According to transition-state theory on rev-vdW-DF2//r2SCAN+rVV10 (no better than guessing on published processes), the initial uptake of Mo(CO)6 after the inhibitor pyrrole (100 Pa; a full layer wherever it stays) on bare Mo(110) versus amorphous Si₃N₄ with 4.3 NH₂ and 4.3 NH per nm² (P_prec = 10 Pa) (remark: this method missed its lab check on sticking probabilities; first steps on ideal surfaces, not a film's selectivity; one patch of a glass that a learned potential made; the slab has a lower form; this approach missed its lab check on selectivity; uptake on Mo(110) may be too low; uptake on Si3N4 is rough) has a log10 of the uptake rate on Mo(110) over that on Si3N4 (150 °C) of -0.5, a log10 of the uptake rate on Mo(110) over that on Si3N4 (250 °C) of -1.0 and a log10 of the uptake rate on Mo(110) over that on Si3N4 (350 °C) of -1.4.
According to PBE0-D3(BJ) on r2SCAN+rVV10 geometries, the reaction Hf-O + HF → Hf-F + H-O of one molecule with one Hf-O bond in Hf₂Si₂O₅N₂ in the amorphous state (for one 1.96 Å Hf–O bond selected for low product energy, attacked Hf coordinated by 6 O, leaving O by 2 Hf, Hf–O–Hf angle 147°) (remark: the same calculation in r2SCAN+rVV10 missed its lab check on reaction energies; a learned potential made the glass; other bonds change too; the search is unsure in glasses with a metal; the molecule splits at another bond first; the attacked bond doesn't fully break) has a reaction energy (from the free gas and the empty glass, negative if favourable) of -2.46 eV.
According to HSE06-D3(BJ)//r2SCAN+rVV10, the reaction CH3(g) + H* → CH4(g) (abstraction by a radical) at a surface N adatom on 2×2-reconstructed GaN(0001) surface with N adatoms and H coverage (lateral cell area of 1.05 nm²) (remark: not checked against measurements) has a reaction energy (from the separated reactants to the separated products) of 0.21 eV, a reaction energy (from the separated reactants to the adsorbed products, before desorption) of 0.10 eV and a desorption energy of the gaseous product of 0.11 eV.
According to ωB97X-D3(BJ), gaseous TiHF3 has a dipole moment of 0.28 D.
At the r2SCAN+rVV10 level, one layer of pseudomorphic Mo on W(110) (remark: the added element's arrangement is assumed) shows a work function of 4.69 eV.
According to r2SCAN-D4/SMD//B3LYP-D4 with no outer waters, the aqueous conversion of [Ta(C2H4NO2)(OH)4] (distorted octahedral, singlet, ligand bound by 1 O on N and 1 carbonyl O, protonated at amide N) to [TaO(C2H4NO2)(OH)2(H2O)] (octahedral, singlet, ligand bound by 1 O on N and 1 carbonyl O, protonated at amide N) (balanced by liquid water; ligand, in any protonation state: acetohydroxamate) (remark: not checked against measurements) has a standard Gibbs energy change at 25 °C of 7.0 kJ/mol.
At the PBE0-D3(BJ) level, gaseous N2O shows a N-N distance of 1.12 Å and a N-O distance of 1.18 Å.
At the r2SCAN+rVV10//rev-vdW-DF2 level, SiI₃OCH₃/NbSi₂(101̄2) (Si-terminated) (remark: the same calculation in rev-vdW-DF2 missed its lab check) shows an adsorption energy (negative if bound) of -0.81 eV and a formation energy (against CH4(g), H2O(g), SiH4(g), HI(g) and H2(g)) of -2.60 eV.
At the r2SCAN+rVV10 level, CaTiO₃ crystallized in a perovskite lattice (fully relaxed, space group Pnma) (remark: not checked against measurements) shows a shortest pseudocubic lattice constant of 3.802 Å, a middle pseudocubic lattice constant of 3.813 Å, a longest pseudocubic lattice constant of 3.813 Å, a volume per formula unit of 55.25 Å³ and a largest displacement from an ideal site of 0.44 Å.
At the DD-PBE0 on HSE06 geometries level, Zn on In's site in bixbyite In2O3 [Ia-3] (charge +1, spin 1, on the In site with 6 O at a mean 2.19 Å, about C2 symmetry, nucleus: Zn with 4 O at 1.97 to 2.11 Å, part of the defect, 2.6 Å from the atom with the most spin) (remark: a lower, rearranged state exists) shows a quadrupole coupling eQVzz/h of ⁶⁷Zn of -9.35 MHz and a net spin on the atom (in its Voronoi cell) of 0.006 electrons.
According to r2SCAN + T-matrix and Boltzmann transport, Fe at the Ga position (Fe_Ga) in ZnInGaO₄ (indium gallium zinc oxide) [R3m] (ordered host, defect charge +1, spin moment 4 μ_B per defect, carrier scattering of phonons omitted, defect density 1E20/cm³, direction-averaged) (remark: this method missed its lab check on dopants that give free carriers; the defect's scattering is probably a little low; leaves out scattering by the defect's spin or reorientation; the change in the bonds probably reaches beyond the atoms calculated; the real, disordered material conducts heat much less well) has a lattice thermal conductivity at 300 K (free paths limited by boundaries to 20 nm) of 5.54 W/(m K), a lattice thermal conductivity at 300 K (free paths limited by boundaries to 100 nm) of 9.93 W/(m K) and a lattice thermal conductivity at 300 K (free paths limited by boundaries to 1000 nm) of 16.9 W/(m K).
According to LDA, wurtzite GaN with In on 33.3% of the cation sites ((0001) film at +2% biaxial strain, one quasi-random Ga32In16N48 cell, single domain) (remark: not checked against measurements) has an elastic constant C11 of 279 GPa, an elastic constant C12 of 103 GPa, an elastic constant C13 of 93 GPa, an elastic constant C33 of 296 GPa and an elastic constant C44 of 79 GPa.